| formula | case | functional | remark | distance between Ta and its nearest neighbor Ru in the +3 charge state [Å] | distance between Ta and its nearest neighbor Ru in the +1 charge state [Å] | distance between Ta and its nearest neighbor Si in the -1 charge state [Å] |
|---|---|---|---|---|---|---|
| B20 ruthenium monosilicide | Ta_i | HSE | the guest may have taken a host atom's site; this charge state isn't settled | 2.48 | 2.47 | 2.48 |